Computed values

crystal; system; functional; remark; result
surface reaction W(CH₃)₂_ads → W(CH₃)_ads + CH₃_ads over W(110); -; optB88-vdW//rev-vdW-DF2; this method puts whole depositions too far uphill; reaction energy with each species adsorbed separately 0.28 eV
dissociation of adsorbed SiFI₃ into SiI₃* and F* on Si-terminated t-MoSi₂(112) (tetragonal); -; rev-vdW-DF2; "not checked against measurements; an adsorbate has partly split"; reaction energy with each species adsorbed separately -0.28 eV
GaN(0001), with OH on three in four of the top Ga atoms and H2O on the rest; "reaction SiMe3(NMe2) → SiC5H15N(H)* (in which the surface's O-H bond parts, with what it took from the surface in brackets; SiMe3(NMe2) = (dimethylamino)trimethylsilane), 1.05 nm² cell"; HSE06-D3(BJ)//r2SCAN+rVV10; "not checked against measurements; the polar slab has an unscreened field; the slab has a lower form"; reaction energy from the separated reactants to the adsorbed products -0.86 eV
surface reaction CH₂C(C)CC(CH)CH_ads → CH₂C(C)CCCH_ads + CH_ads over Ru(101̄5); -; r2SCAN+rVV10//rev-vdW-DF2; not checked against measurements; reaction energy with each species adsorbed separately -1.08 eV
surface reaction CH₂NH₂_ads → CH₂_ads + NH₂_ads over Ir(111); -; RPBE//rev-vdW-DF2; not checked against measurements; reaction energy with each species adsorbed separately 0.38 eV
CHOH* → COH* + H* on the Al-terminated Al₃Ta(110) surface; -; r2SCAN+rVV10//rev-vdW-DF2; not checked against measurements; reaction energy with each species adsorbed separately 0.82 eV
surface reaction CCHCHCO_ads → CHCHC_ads + CO_ads over Rh(111); -; RPBE//rev-vdW-DF2; not checked against measurements; reaction energy with each species adsorbed separately -0.56 eV
conversion of Al(CH₃CH(CH₂)CH₃)(acac)* to Al(acac)* plus CH₃CH(CH₂)CH₃* on an Al₃Sc(111) slab with a mixed Al/Sc top layer; acac: acetylacetonate; rev-vdW-DF2; this method puts whole depositions too far uphill; reaction energy with each species adsorbed separately 0.51 eV
reaction Al(N(CH3)2)(CH3)2* → Al(N(CH3)2)(CH3)* + CH3* on Mo(110); -; optB88-vdW//rev-vdW-DF2; this method puts whole depositions too far uphill; reaction energy with each species adsorbed separately -0.42 eV
amorphous InGaZnO4 with 6.9 OH per nm²; "reaction [C4H9S]* + MoO2Cl2 → Cl* + [C4H9S]MoO2Cl at a full inhibitor layer of butanethiol (bound by BuSH + OH* → C4H9S* + H2O; 5.2 per nm²), less one molecule per cell,, 1.16 nm² cell"; HSE06-D3(BJ)//r2SCAN+rVV10; "not checked against measurements; one patch of a glass that a learned potential made; the separated products may be too high; the slab has a lower form"; reaction energy from the separated reactants to the separated products 0.21 eV
amorphous HfO2 with 6.7 OH per nm²; "reaction [C2H5O]* + MoCl5 → Cl* + [C2H5O]MoCl4 at a full inhibitor layer of ethanol (bound by EtOH + OH* → C2H5O* + H2O; 5.9 per nm²), less one molecule per cell,, 1.19 nm² cell"; optB88-vdW//r2SCAN+rVV10; "not checked against measurements; one patch of a glass that a learned potential made; the separated products may be too high"; reaction energy from the separated reactants to the separated products -0.80 eV
bond scission in adsorbed SiH₃F yielding SiH₂F* + H* on the Si/Ti-terminated (131) plane of the C54 polymorph of TiSi₂ (Miller indices for a < b < c); -; RPBE//rev-vdW-DF2; not checked against measurements; reaction energy with each species adsorbed separately -0.52 eV
elementary step cyclo[CH₂CH₂CH₂CH₂CH₂CH]* → cyclo[CH₂CH₂CH₂CH₂CHCH]* + H* on the Co(0001) surface; -; optB88-vdW//rev-vdW-DF2; not checked against measurements; reaction energy with each species adsorbed separately -0.30 eV
the reaction AlH(Me-amd)* → AlH* + Me-amd* on Cu(111); Me-amd: N,N'-dimethylacetamidinate; r2SCAN+rVV10//rev-vdW-DF2; this method puts whole depositions too far uphill; reaction energy with each species adsorbed separately 1.11 eV
SiClI₃* → SiI₃* + Cl* step on the Ni-terminated δ-Ni₂Si(100) slab (axes b < a < c); -; rev-vdW-DF2; not checked against measurements; reaction energy with each species adsorbed separately -1.47 eV
CH₂NH_ad → CH₂_ad + NH_ad on NiSi(010) (Ni/Si-term., b < a < c); -; RPBE//rev-vdW-DF2; not checked against measurements; reaction energy with each species adsorbed separately -0.52 eV
amorphous SiO₂ with a methylated surface, used as a model of SiOCH, having 2.8 Si-CH₃ and 1.4 OH per square nanometer; reaction OH* + AcOH → OAc* + H2O (AcOH = acetic acid), in-plane cell area 1.45 nm²; r2SCAN+rVV10; "not checked against measurements; one patch of a glass that a learned potential made; the slab may have a lower form"; "reaction energy from the separated reactants to the adsorbed products -0.32 eV; reaction energy from the separated reactants to the separated products 0.08 eV; ΔE_des (gaseous product) 0.40 eV"
decomposition of surface-bound SiHN(CH₃)₂ to surface-bound N(CH₃)₂ and SiH on silicon-terminated TaSi₂(101̄2); -; RPBE//rev-vdW-DF2; not checked against measurements; reaction energy with each species adsorbed separately -0.26 eV
elementary step SiH₂CH₃* + * → CH₃* + SiH₂* on tetragonal WSi₂(112) with Si termination; -; r2SCAN+rVV10//rev-vdW-DF2; not checked against measurements; reaction energy with each species adsorbed separately -0.57 eV
clean (100)-oriented TiN surface; "reaction [C4H9S]* + HfCl4 → Cl* + [C4H9S]HfCl3 at a full inhibitor layer of butanethiol (bound by BuSH → C4H9S* + ½ H2; 5.6 per nm²), in-plane cell area 1.78 nm²"; r2SCAN+rVV10; "not checked against measurements; other bonds change too; the reference layer relaxed to a lower form"; reaction energy from the separated reactants to the separated products 1.96 eV
otherwise Cl-passivated Ge(001)-2×1 surface; reaction GeH4(g) → GeH3* + H* (dissociative adsorption) at the two atoms of one dimer (bare Ge and bare Ge), in-plane supercell area 2.56 nm²; rev-vdW-DF2//r2SCAN+rVV10; "not checked against measurements; other bonds change too; the product isn't quite the equation's"; reaction energy with the separated reactants as the zero of energy, to the product 0.06 eV
otherwise H-passivated Si(001)-2×1 surface; reaction Br* + H* → HBr(g) (recombinative desorption) at neighbouring atoms of two dimers in one row (Si-Br and Si-H), in-plane supercell area 2.36 nm²; HSE06-D3(BJ)//r2SCAN+rVV10; not checked against measurements; "energy of reaction to the separated products 3.27 eV; reaction energy ΔE before by-product desorption, products adsorbed 2.92 eV; desorption energy of the volatile product 0.35 eV"
OH-terminated amorphous Al₂O₃ (7.2 OH nm⁻²); "reaction O-[C3H9Si]* + MoCp2H2 → O-MoH(C5H5)2* + [C3H9Si]H (MoCp2H2 = bis(cyclopentadienyl)dihydridomolybdenum) at a full inhibitor layer of (dimethylamino)trimethylsilane (bound by SiMe3(NMe2) + H* → SiC3H9* + C2H7N; 2.7 per nm²), in-plane cell area 1.11 nm²"; r2SCAN+rVV10; "not checked against measurements; one patch of a glass that a learned potential made; the slab has a lower form"; "reaction energy from the separated reactants to the adsorbed products 1.10 eV; reaction energy from the separated reactants to the separated products 1.50 eV"
fluorinated (010)-oriented beta-phase Ga₂O₃, fluorine areal density 11.6×10¹⁴ cm⁻²; ligand transfer F* + Ga(CH3)3 → CH3* + GaF(CH3)2, which hands CH3 to a top Ga atom (originally bonded to 3 F and 2 O), 1.37 nm² slab cell; ωB97M-V//r2SCAN+rVV10; "not checked against measurements; the product has a lower form; the surface is metastable, as it has a lower form"; "reaction energy from the separated reactants to the separated products 0.36 eV; energy to desorb the gaseous product 2.90 eV"